DFT results

crystal	space group	case	theory	remark	energy of substitution [eV]
Rb2NbBr2I4	C2/m	Se substituting for I (3-fold site), 1 in 16	DFT (r2SCAN)	-	-0.03
PtPdAgGa	P4mm	Pb substituting for Ga, 1 in 8	r²SCAN+SOC	doubtful: it includes the strain energy of another functional's geometry	2.54
BeSe	No. 129	P-on-Se substitution (P_Se), substitution level 1/16	DFT (LDA)	doubtful: it includes the strain energy of another functional's geometry	2.19
A15 Cr3Ir	-	Zn-on-Ir substitution (Zn_Ir), substitution level 1/8	optPBE-vdW	-	0.94
Zr4ZnN3	No. 194	Mg-on-Zn substitution (Mg_Zn), substitution level 1/6	DFT (r2SCAN)	-	0.56
CuCoSnS4	Imma	Sb substituting for Co, 1 in 4	BEEF-vdW	doubtful: it includes the strain energy of another functional's geometry	0.95
LiNi2Si	Fm-3m	Sb substituting for Si, 1 in 8	DFT-PBEsol	-	1.20
TiAu4	No. 12	Pb-on-Ti substitution (Pb_Ti), substitution level 1/6	DFT (r2SCAN)	-	2.01
Hf2Ti6C5	No. 8	Ta-on-Hf substitution (Ta_Hf) (4-fold site), substitution level 1/4	r²SCAN+SOC	doubtful: it includes the strain energy of another functional's geometry	-0.02
D019 Ti3Sn	-	vanadium-on-Sn substitution, substitution level 1/6	DFT (r2SCAN)	-	1.82
CaF2-type CoSi2	-	Ga-on-Co substitution (Ga_Co), substitution level 1/8	hybrid DFT (HSE06)	-	1.91
GeS2	No. 43	Bi-on-Ge substitution (Bi_Ge) (site 1 of 2), substitution level 1/12	DFT (LDA)	doubtful: it includes the strain energy of another functional's geometry	1.44
hexagonal WC	No. 187	La-on-W substitution (La_W), substitution level 1/18	hybrid DFT (HSE06)	-	7.92
CdSe	No. 225	Ag-on-Cd substitution (Ag_Cd), substitution level 1/16	DFT-PBEsol	-	1.17
Sb2AsS2	No. 12	Rh-on-Sb substitution (Rh_Sb) (3-fold site), substitution level 1/12	DFT (LDA)	doubtful: it includes the strain energy of another functional's geometry	0.70
CaHfN2	R-3m	Cd substituting for Ca, 1 in 16	MS2	doubtful: it includes the strain energy of another functional's geometry	3.10
ScNi2Al	No. 225	Zn-on-Ni substitution (Zn_Ni), substitution level 1/16	DFT-PBEsol	-	0.58
Zr2TiGeO8	No. 82	Sb-on-Ge substitution (Sb_Ge), substitution level 1/4	DFT (LDA)	doubtful: it includes the strain energy of another functional's geometry	2.69
Hf2Zr3Se7Te3	P1	As substituting for Se (site 4 of 7), 1 in 14	DFT (r2SCAN)	doubtful: it includes the strain energy of another functional's geometry	1.87
MgRh6Si4	No. 187	Sb-on-Si substitution (Sb_Si) (9-fold site), substitution level 1/12	PET-OMAD-S (machine-learned potential)	-	1.95
V4AlSe8	No. 216	Sn-on-vanadium substitution (Sn_V), substitution level 1/8	DFT-PBEsol	doubtful: the cells may be in different spin or electronic states, so their differences needn't come from the stated change	1.68
Ba3SiCl2	Immm	Se substituting for Cl, 1 in 10	hybrid DFT (HSE06)	doubtful: it includes the strain energy of another functional's geometry	0.21
AlB2-type TiB2	P6/mmm	Al substituting for Ti, 1 in 8	hybrid DFT (HSE06)	-	3.76
Co3GaAl3	No. 166	Zn-on-Ga substitution (Zn_Ga), substitution level 1/4	DFT-PBEsol	-	0.49